Calculated properties

Nb2N [Pnma] was studied in r²SCAN, where its heat of formation equals -0.98 eV atom⁻¹. When Nb2N (phase not stated) is measured, the formation enthalpy is -59.9 kcal/mol (298 K).

Within r²SCAN+rVV10, CaGaO2Cl [C2/m] is found to have a CBM effective mass of 0.42 m_e.

Rh2AlGe2(11-20) surface [P-3m1] was studied in r²SCAN, where its work function equals 4.79 eV.

Within a hydrogen-like model (on r²SCAN+rVV10's band mass), interstitial zinc in Bi2OS2 [P4/nmm] (remark: a hydrogen-like estimate) is found to have a donor transition level below the conduction band minimum of 0.00 eV and a depth ΔE of the deepest defect level from the closer of E_c and E_v of 0.00 eV.

Within r²SCAN+rVV10, the (10-1) surface of NaGeSbO5 [C2/c] is found to have a surface energy σ of 1.50 J/m².

Within r²SCAN, TaGe(1 0 1) surface [Cmcm] is found to have a work function of 4.26 eV.

W23RuRh48 [Pm] was studied in r²SCAN, where its theoretical energy band gap equals 0.00 eV.

Within the study of a defect (r²SCAN, against HSE06's band edges), an antimony atom occupying a sulfur lattice site in Mg2ZnS3 [Cc] is found to have a ΔE_f of the defect at midgap under optimal growth conditions for its formation of 1.97 eV.

Within HSE06, CuZn35O36 [P3m1] is found to have a theoretical energy band gap of 2.44 eV.

Within the study of a defect in HSE06 (with r²SCAN's lattice and size correction), a chlorine atom occupying a phosphorus lattice site in ordered Ga0.75Al0.25P [P-43m] is found to have a donor ionisation energy E_C − E_D calculated with HSE06 of 0.20 eV and a deepest defect energy level above the VBM or below the CBM, whichever is closer (DFT-HSE06) of 0.66 eV.

Within r²SCAN+rVV10, against HSE06's band edges, an antimony atom occupying a sulfur lattice site in PdGeS3 [C2/m] is found to have a donor transition level below the conduction band minimum of 1.24 eV, an acceptor charge transition level referenced to the VBM of 1.86 eV and a depth ΔE of the deepest defect level from the closer of E_c and E_v of 0.98 eV.

Within r²SCAN, VAl5(0001) surface [P6_322] is found to have a surface energy σ of 1.36 J/m².

Within a hydrogen-like model (on r²SCAN+rVV10's band mass), Cl on S's site in Bi2Se2S [Pnma] (remark: a hydrogen-like estimate) is found to have a donor level below the CBM (DD-RSH-CAM) of 0.00 eV and a DD-RSH-CAM depth of the defect's deepest level from the nearer band edge of 0.00 eV.

Within r²SCAN, Dy2PbN [P63/mmc] is found to have a heat of formation of -1.29 eV atom⁻¹.

Within r²SCAN+rVV10, Ag2PbGeSe4 [I222] is found to have a V/N of 24.8 Å³ per atom.

Within r²SCAN, Na2O2·8H2O [C2/c] is found to have a theoretical minimum direct band gap of 4.26 eV.

Within r²SCAN+rVV10, Ca6Zn23 [Fm-3m] is found to have a heat of formation of -0.25 eV atom⁻¹.

Si as a dilute alloying solute in TiVC2 [R-3m] was studied in LDA, where its solution energy of Si on the C site equals 3.13 eV, its solution energy of Si on the C site at saturation equals 3.70 eV and its change in supercell volume on replacing one carbon atom with silicon equals 10.0 Å^3.

Within r²SCAN, antiperovskite Yb3SnO is found to have a heat of formation of -1.78 eV atom⁻¹.

pyrochlore Hg2Nb2O7 was studied in G0W0 with spin-orbit coupling, where its theoretical energy band gap equals 1.78 eV. Experiment gives it a band gap of 1.8 eV (n-type electrode).

CuSe6Br2 [P-1] was studied in r²SCAN, where its bulk modulus equals 14 GPa.

Within r²SCAN, MgPd2Sn2(1 0 0) surface [Pmmn] is found to have a surface energy σ of 0.95 J/m².

The (0001) surface of Ti2AlB6 [P6/mmm] was studied in r²SCAN, where its work function equals 4.73 eV.

Within r²SCAN+rVV10, Cu2GaSe3 [Cc] is found to have a heat of formation of -0.45 eV atom⁻¹.

Ca2AgMn2V3O12 [I4_1/acd] was studied in r²SCAN+U, where its D_calc equals 4.30 g/cc and its signed distance to the hull of all other phases (positive above) equals 0 meV atom⁻¹.

La2MgMoO6 [P-1] was studied in r²SCAN, where its bulk modulus equals 154 GPa.

KCaI3 [Cmcm] was studied in HSE06, where its theoretical minimum direct band gap equals 4.80 eV, its D_calc equals 3.69 g/cc and its signed distance to the hull of all other phases (positive above) equals 9 meV atom⁻¹. In the lab, KCaI3 (Cmcm) shows a density of 3.81 g/cm³.

ZnO(21-30) surface was studied in r²SCAN+U, where its surface energy σ equals 1.17 J/m².

Cu2HgSnSeS3 [Cm] was studied in HSE06, where its theoretical energy band gap equals 0.64 eV.

NaLa(CO3)2 [Pmc2_1] was studied in the study of doping limits (r²SCAN, against HSE06's band edges), where its n-type dopability limit below the conduction-band minimum (CBM) equals 2.48 eV and its E_pin(p-type) − E_VBM equals 1.17 eV.

Within r²SCAN, Ni2Bi3 [R-3c] is found to have a V/N of 22.2 Å³ per atom.

Gd3ScTa12O36(1 1 0) surface [Cm] was studied in r²SCAN, where its surface energy σ equals 1.22 J/m².